Computed values

Formula & System & Functional & Remark & log10 of the rate coefficient for crossing the barrier, in s⁻¹, at 400 °C & log10 of the rate coefficient for crossing the barrier, in s⁻¹, at 600 °C & log10 of the rate coefficient for crossing the barrier, in s⁻¹, at 800 °C & log10 of the rate coefficient for crossing the barrier, in s⁻¹, at 1000 °C \\
\hline
otherwise uncovered silicon (001) surface with 2×1 periodicity & reaction PH2* → PH* + H* (decomposition of an adsorbed fragment; the group's H moves to a surface Si atom that is two bonds from its site, and its P atom bonds to a surface Si atom that is two bonds from its site) at the two atoms of one dimer (Si-PH2 and Si-H), cell cross-section 2.36 nm² parallel to the surface & transition-state theory on r²SCAN+rVV10 & this method missed its lab check on barriers; a bare dimer is flat rather than buckled in some state; a spin crossing wasn't calculated & 6.3 & 7.8 & 8.7 & 9.4 \\